DFT results

Compound, Space group, Case, experiment, Theory, Remark, Result
ZnMg5 (10-10) surface, "R32, #155", 6.2 Å film, -, HISS, -, density of states within about 0.2 eV of the Fermi level 0.330 states/eV per atom
Al3NiPt, "P3m1, #156", "Pb incorporated on the Pt sublattice (Pb_Pt) (site 2 of 3), 1 in 12", -, HSE06, -, density of states within about 0.4 eV of the Fermi level 0.178 states/eV per atom
Bi3TeSe3, P21/m, -, -, r2SCAN, -, lattice constant a 9.358 Å; lattice constant b 4.110 Å; lattice constant c 12.00 Å; density 7.133 g/cm³; mean distance to the nearest neighbour 2.903 Å; β of the conventional cell 91.06 °
TiNi2Al5, I4/mmm, "(100) surface, 7.8 Å film", -, SG4, doubtful: it includes the strain energy of another functional's geometry, surface energy 2.02 J/m2
Pd3Ti5 (110) surface, "P4/mmm, #123", 4.1 Å film, -, HSE06, -, density of states within about 0.2 eV of the Fermi level 0.708 states/eV per atom
W3HfC4 (010) surface, "C2/m, #12", 7.8 Å film, -, HSE06, doubtful: it includes the strain energy of another functional's geometry, surface energy 3.06 J/m2
hexagonal magnesium boronitride, -, "Pd incorporated on the Mg sublattice (Pd_Mg) (3-fold site), 1 in 24", -, PBEsol, doubtful, theoretical widest gap near the Fermi level 0.462 eV
InAu6Hf, "C2/m, #12", -, -, HSE06, -, density of states within about 0.4 eV of the Fermi level 0.189 states/eV per atom
Bi2O2Se (bismuth oxyselenide), "C2/c, #15", "(001) surface plane, 11.5 Å film", "Bi2O2Se (I4/mmm): ionisation energy 5.1 eV (n-type, valence band level)", HSE06, -, ionization energy 6.60 eV
AlCuAg2Sc4, "R-3m, #166", "Zn incorporated on the Ag sublattice (Zn_Ag), 1 in 8", -, MACE-MPA-0 (machine-learned potential), -, substitution energy -0.24 eV
IrMgSrO6 (11-20) surface, "P312, #149", 10.4 Å film, -, r2SCAN, -, electron affinity 5.23 eV
Ni3Sc2Y, -, "(110)-oriented film, about 9 Å thick, with Hf for the outermost Sc", -, HISS, -, work function 3.40 eV